First-principles data

[r2SCAN meta-GGA] calcium oxide in I4/m, no. 87: bulk elastic modulus = 85 GPa; vs lab value: CaO (rocksalt (B1), Fm-3m): bulk modulus = 110 GPa (approximate value)
[r2SCAN meta-GGA] Sc4Os3In in P4/mmm: bulk elastic modulus = 145 GPa
[r2SCAN meta-GGA] Y5BiSb4 in I4/m, no. 87: bulk elastic modulus = 63 GPa
[r2SCAN meta-GGA] Na2ScInS4 in P2/m, no. 10: bulk elastic modulus = 55 GPa
[r2SCAN meta-GGA] Li3AlHfO5 in Cm, no. 8: bulk elastic modulus = 136 GPa
[r²SCAN+rVV10] CsRbWMo2Tc3Sb3Se3 in P21/m, no. 11: bulk elastic modulus = 33 GPa
[r²SCAN+rVV10] In2Bi in P63/mmc, no. 194: bulk elastic modulus = 45 GPa
[r2SCAN meta-GGA] Cu2SiSe3 in Imm2: bulk elastic modulus = 72 GPa
[r²SCAN+rVV10] Na2Ba3O4 in P-3m1, no. 164: bulk elastic modulus = 70 GPa
[r2SCAN meta-GGA] Sr4CuTa3O12 in P21/c: bulk elastic modulus = 151 GPa
[r²SCAN+rVV10] lithium bicarbonate in P21, no. 4: bulk elastic modulus = 38 GPa
[r2SCAN meta-GGA] ordered Ta0.5Nb0.5Pt2 in C2/m, no. 12: bulk elastic modulus = 270 GPa